CH2NCH2 adsorbate on Pt(111); rev-vdW-DF2; net Bader charge on the adsorbate: -0.05 e; work function change on adsorption (one adsorbate per 1.29 nm²): -0.58 eV; highest harmonic wavenumber of the adsorbate: 3037 cm-1
CH3O coadsorbed with acac on Ir(111) (acac preadsorbed at 1.9 nm⁻²), 1.61 nm² cell, acac: acetylacetonate; rev-vdW-DF2; net Bader charge on the adsorbate: -0.43 e; work function change on adsorption: -0.01 eV; highest harmonic wavenumber of the adsorbate: 2909 cm-1
EtSH adsorbed on β-Si3N4(0001) with 6.0 Cl and 6.0 NH per nm², coverage 0.67 per nm², intact; r2SCAN+rVV10; net Bader charge on the adsorbate: 0.00 e; vacuum level shift on adsorption: 0.08 eV
AlMe2(OiPr) adsorbed on fluorinated rutile SnO2(110), with 4.7 terminal F and 4.7 bridging F per nm², coverage 0.78 per nm², intact; r2SCAN+rVV10 (remark: the gap nearly closes, so it's sensitive to the cell and method; at best metastable, as a reacted form is lower in r2SCAN+rVV10); net Bader charge on the adsorbate: 0.49 e; vacuum level shift on adsorption: -1.35 eV
SiH3 on F/Ru(0001) at an F precoverage of 11.8 atoms/nm², 1.02 nm² cell; rev-vdW-DF2 (remark: an adsorbed state may be short-lived); net Bader charge on the adsorbate: 0.59 e; work function change on adsorption: -0.14 eV; highest harmonic wavenumber of the adsorbate: 2218 cm-1
CHC(CF3)O adsorbate on Rh(100); rev-vdW-DF2; net Bader charge on the adsorbate: -0.71 e; work function change on adsorption (one adsorbate per 1.16 nm²): 0.20 eV; highest harmonic wavenumber of the adsorbate: 3017 cm-1
Mo(CO)6/h-BN (freestanding monolayer), coverage 0.74 per nm², intact; r2SCAN+rVV10; net Bader charge on the adsorbate: -0.02 e; vacuum level shift on adsorption: 0.00 eV
HfF2 adsorbed on Hf/N-terminated HfN(100); rev-vdW-DF2; net Bader charge on the adsorbate: -0.36 e; work function change on adsorption (one adsorbate per 1.03 nm²): 0.14 eV; highest harmonic wavenumber of the adsorbate: 457 cm-1